Computed values

At the r2SCAN+rVV10 level, the reaction Ru(EtCp)2 → Ru(EtCp)* + EtCp* (Ru(EtCp)2 = bis(ethylcyclopentadienyl)ruthenium) at a full inhibitor layer of trimethoxy(propyl)silane (bound by Si(nPr)(OMe)3 → SiC6H15O3* + ½ H2; 1.4 per nm²), less one molecule per cell, on clean cobalt (0001) surface (1.47 nm² cell) (remark: not checked against measurements) shows a reaction energy before product desorption, relative to the separated reactants of -1.86 eV. According to ωB97M-V//r2SCAN+rVV10, the reaction Hf(NMe2)4 → HfC8H24N4(H)* (in which the surface's O-H bond parts, with what it took from the surface in brackets; Hf(NMe2)4 = tetrakis(dimethylamido)hafnium) at a full inhibitor layer of (dimethylamino)dimethyl(3,3,3-trifluoropropyl)silane (bound by SiMe2(C2H4CF3)(NMe2) + H* → SiC5H10F3* + C2H7N; 1.7 per nm²), less one molecule per cell, on amorphous HfO$_{2}$ surface bearing 6.7 OH groups per nm² (1.19 nm² cell) (remark: not checked against measurements; a product has no bond to the surface, and might desorb; one patch of a glass that a learned potential made) has a reaction energy before product desorption, relative to the separated reactants of -1.26 eV. According to optB88-vdW//r2SCAN+rVV10, the reaction [C4H9S]* + RuCpEt(CO)2 → [C4H9S]Ru(C5H5)Et(CO)* + CO (RuCpEt(CO)2 = dicarbonyl(cyclopentadienyl)(ethyl)ruthenium) at a full inhibitor layer of butanethiol (bound by BuSH → C4H9S* + ½ H2; 5.6 per nm²), less one molecule per cell, on bare TiN(100) (1.78 nm² cell) (remark: not checked against measurements; its electronic state is in doubt; other bonds change too; the reference layer relaxed to a lower form) has a reaction energy before product desorption, relative to the separated reactants of 1.75 eV. According to ωB97M-V//r2SCAN+rVV10, the reaction O-H* + Mo(NMe2)4 → O-Mo(NMe2)3* + HNMe2 (Mo(NMe2)4 = tetrakis(dimethylamido)molybdenum) at a full inhibitor layer of bis(dimethylamino)dimethylsilane (bound by SiMe2(NMe2)2 + H* → SiC4H12N* + C2H7N; 2.1 per nm²) on amorphous SiO2 with 4.1 OH per nm² (1.45 nm² cell) (remark: not checked against measurements; one patch of a glass that a learned potential made; the slab has a lower form) has a reaction energy before product desorption, relative to the separated reactants of -0.54 eV and a reaction energy including product desorption, relative to the separated reactants of 0.02 eV.